Calculated properties

When Er2NiRuSn2SiTe (space group P4/nmm) is calculated with r2SCAN meta-GGA, the density is 8.72 g/cm³ and the states at Fermi level is 0.37 per eV per atom.
In the lab, AuCd (trigonal, P31m) shows a density of 14.02 g/cm³ (298 K, X-ray density, X-ray diffraction). When B2 AuCd (space group Pm-3m) is calculated with r2SCAN meta-GGA, the density is 13.65 g/cm³, the energy above competing phases is 5 meV/atom, the cohesive energy is 2.46 eV/atom and the states at Fermi level is 0.24 per eV per atom.
Experimentally, PbBi2Te4 (R-3m) has a density of 7.93 g/cm³ (trigonal, X-ray density). When rucklidgeite (PbBi2Te4) (space group R-3m) is calculated with r2SCAN+rVV10, the density is 7.78 g/cm³, the energy above competing phases is -2 meV/atom and the cohesive energy is 2.94 eV/atom.
When MgNiGeO4 (space group Imma) is calculated with r2SCAN meta-GGA, the density is 5.23 g/cm³, the energy above competing phases is -10 meV/atom and the cohesive energy is 5.13 eV/atom.
We ran r2SCAN+U+rVV10 on Cu11O12 (space group C2/m) and found that its density is 6.09 g/cm³, its energy above competing phases is 52 meV/atom and its states at Fermi level is 0.09 per eV per atom.
When Sr4Co3IrO12 (space group Im-3m) is calculated with r2SCAN meta-GGA, the density is 6.52 g/cm³, the energy above competing phases is 81 meV/atom, the cohesive energy is 5.07 eV/atom and the states at Fermi level is 0.18 per eV per atom.
We ran r2SCAN+rVV10 on KHf20HTe8 (space group Pm) and found that its density is 9.88 g/cm³, its energy above competing phases is 43 meV/atom, its cohesive energy is 5.73 eV/atom and its states at Fermi level is 0.51 per eV per atom.
We ran r2SCAN meta-GGA on Zn9Mn9N17 (space group P3m1) and found that its density is 6.22 g/cm³, its energy above competing phases is 46 meV/atom and its cohesive energy is 3.80 eV/atom.
When BaTi6O12 (space group R-3) is calculated with r2SCAN meta-GGA, the density is 4.58 g/cm³ and the cohesive energy is 6.68 eV/atom.
In experiments on Na0.5Bi0.5TiO3 (alloy, rhombohedral perovskite, R3c), the density is 6.01 g/cm³ (ceramic, X-ray density, powder XRD Rietveld). When NaBiTi2O6 (space group I4mm) is calculated with r2SCAN meta-GGA, the density is 5.57 g/cm³, the energy above competing phases is 15 meV/atom and the cohesive energy is 5.62 eV/atom.
We ran r2SCAN+rVV10 on NiMnF8 (space group I-4) and found that its density is 4.02 g/cm³, its energy above competing phases is 2 meV/atom and its cohesive energy is 3.65 eV/atom.
When Rb4Sc15S21 (space group Cm) is calculated with r2SCAN meta-GGA, the density is 3.12 g/cm³, the energy above competing phases is 38 meV/atom, the cohesive energy is 5.22 eV/atom and the states at Fermi level is 0.29 per eV per atom.
We ran r2SCAN meta-GGA on TaNbRe2 (space group Fm-3m) and found that its density is 16.55 g/cm³, its energy above competing phases is 1 meV/atom, its cohesive energy is 7.80 eV/atom and its states at Fermi level is 0.23 per eV per atom.
When Hf11RuN16 (space group P2) is calculated with r2SCANh, the density is 12.54 g/cm³.
When RbY3F10 (space group Fm-3m) is calculated with r2SCAN+rVV10, the density is 4.69 g/cm³, the energy above competing phases is -13 meV/atom and the cohesive energy is 5.98 eV/atom.
We ran r2SCAN+rVV10 on Ba3Ge2Si2Te (space group P21/m) and found that its density is 4.52 g/cm³, its energy above competing phases is 37 meV/atom and its cohesive energy is 4.28 eV/atom.
We ran r2SCAN meta-GGA on TiW4C5 (space group P6_3/mmc) and found that its density is 13.58 g/cm³, its energy above competing phases is 11 meV/atom, its cohesive energy is 7.81 eV/atom and its states at Fermi level is 0.11 per eV per atom.
In the lab, RhSi (Pnma) shows a density of 8.071 g/cm³ (MnP type, X-ray density). When RhSi (space group Pnma) is calculated with r2SCAN meta-GGA, the density is 7.96 g/cm³, the energy above competing phases is -49 meV/atom, the cohesive energy is 5.90 eV/atom and the states at Fermi level is 0.27 per eV per atom.
We ran r2SCAN+rVV10 on AgHg3InTeS4 (space group P1) and found that its density is 6.75 g/cm³, its energy above competing phases is 48 meV/atom and its cohesive energy is 2.59 eV/atom.
When PrPt5 (space group P6/mmm) is calculated with r2SCAN meta-GGA, the density is 16.67 g/cm³, the energy above competing phases is -71 meV/atom and the states at Fermi level is 0.66 per eV per atom.
We ran r2SCAN meta-GGA on RaPd5 (space group Pnma) and found that its density is 9.98 g/cm³, its energy above competing phases is 55 meV/atom, its cohesive energy is 3.90 eV/atom and its states at Fermi level is 0.85 per eV per atom.
We ran r2SCAN meta-GGA on Mg4ZrN4 (space group P2/c) and found that its density is 3.46 g/cm³, its energy above competing phases is 279 meV/atom and its cohesive energy is 4.47 eV/atom.
When Ba2IrO4 (space group C2) is calculated with r2SCAN meta-GGA, the density is 7.81 g/cm³ and the cohesive energy is 5.33 eV/atom.
When La2CuNiO6 (space group C2/m) is calculated with r2SCAN meta-GGA, the density is 7.27 g/cm³, the energy above competing phases is -4 meV/atom, the cohesive energy is 5.73 eV/atom and the states at Fermi level is 0.15 per eV per atom.
We ran r2SCAN+rVV10 on KNbTe2 (space group P-6m2) and found that its density is 5.77 g/cm³ and its cohesive energy is 3.97 eV/atom.
When CsZr2N3 (space group P-6m2) is calculated with r2SCAN meta-GGA, the density is 6.26 g/cm³, the energy above competing phases is 88 meV/atom and the cohesive energy is 5.74 eV/atom.
As measured, OsSi (P213) has a density of 13.71 g/cm³ (FeSi type). We ran r2SCAN meta-GGA on B20 OsSi and found that its density is 13.46 g/cm³, its energy above competing phases is -2 meV/atom and its cohesive energy is 6.77 eV/atom.
We ran r2SCAN meta-GGA on Ni3CuAl3Si (space group R3) and found that its density is 6.04 g/cm³, its energy above competing phases is 60 meV/atom, its cohesive energy is 4.65 eV/atom and its states at Fermi level is 0.31 per eV per atom.
In experiments on WO2 (P21/c), the density is 10.8 g/cm³. When WO2 (space group P4_2/mnm) is calculated with r2SCAN+U, the density is 10.23 g/cm³ and the states at Fermi level is 0.05 per eV per atom.
When C40 WAl2 (spin-paired calculation) is calculated with r2SCAN meta-GGA, the density is 8.67 g/cm³, the cohesive energy is 5.07 eV/atom and the states at Fermi level is 0.726 per eV per atom.
When ScTiN2 (space group P6_3/mmc) is calculated with r2SCAN meta-GGA, the density is 4.84 g/cm³, the energy above competing phases is 97 meV/atom, the cohesive energy is 6.54 eV/atom and the states at Fermi level is 0.28 per eV per atom.
When KAgIn2S4 (space group Pma2) is calculated with r2SCAN+rVV10, the density is 3.74 g/cm³, the energy above competing phases is 184 meV/atom and the cohesive energy is 3.38 eV/atom.